First-principles data

crystal & case & theory & remark & magnitude of the difference between its faces' vacuum levels [eV] \\
\hline
isolated GaN(100) slab of 8 cation planes built from the B1 (Fm-3m) phase & 2×2 cell, with 2 H2O taken up on each face per 36 Å² cell & PBEsol on r2SCAN+rVV10 geometries & not checked against measurements; it may have no barrier to the lower form; sensitive to the arrangement of H; only metastable & 0.00 \\
substrate-free GeO$_{2}$ film (tetragonal rutile, P42/mnm) with (101) orientation and 6 layers of cations & 2×1 cell, with 6 H2O taken up on each face per 46 Å² cell & PBEsol on r2SCAN+rVV10 geometries & not checked against measurements; some molecules are loosely bound and turn easily; sensitive to the arrangement of H & 0.00 \\
isolated slab with 6 metal-atom layers built from bulk Fm-3m ZrO$_{2}$ in the (100) orientation & with 2 H2O taken up on each face per 26 Å² cell & r2SCAN+rVV10 & not checked against measurements; the film left that phase as it relaxed, and what it became depends on the search; sensitive to the arrangement of H & 0.04 \\
a free-standing (110) film of 10 cation layers cut from zinc blende (F-43m) ZnO & indexed on a 4.5 × 4.5 × 4.5 Å cell, 2×2 cell, with 3 H2O taken up on each face per 58 Å² cell & LDA on r2SCAN+rVV10 geometries & not checked against measurements; sensitive to the arrangement of H & 0.00 \\
M-phase (P21/c) Hf$_{0.5}$Zr$_{0.5}$O$_{2}$ (110) film with 8 layers of metal ions and vacuum on both sides & Hf and Zr in alternate planes, with 3 HCl taken up on each face per 38 Å² cell & LDA on r2SCAN+rVV10 geometries & not checked against measurements; sensitive to the arrangement of H & 0.12 \\
a free-standing (210) film of 3 cation layers cut from antipolar orthorhombic (Pbca) HfO2 & indexed on a 10.0 × 5.2 × 5.0 Å cell, bare & HSE06 on r2SCAN+rVV10 geometries & not checked against measurements; it may have no barrier to the lower form; only metastable & 0.28 \\
isolated AlN(100) slab of 8 cation planes built from the B1 (Fm-3m) phase & 2×2 cell, with 2 HF taken up on each face per 32 Å² cell & r2SCAN on r2SCAN+rVV10 geometries & not checked against measurements; it may have no barrier to the lower form; sensitive to the arrangement of H; only metastable & 0.00 \\